Computed values

compound; case; theory; remark; avg. Mg polar shift ∥ a [Å]; average polar shift of Mg in the b direction [Å]; mean Mg polar displacement along the c axis [Å]; polarization estimated from nominal ionic charges [μC cm⁻²]
rock-salt MgO with 2 B for Mg and 1 Mg vacancy in 16 formula units; lowest arrangement found, stress-free, space group Fmm2, pseudocubic axes a ≤ b ≤ c; LDA; "not checked against measurements; includes local shifts around the defects"; 0.000; 0.000; 0.112; 32.8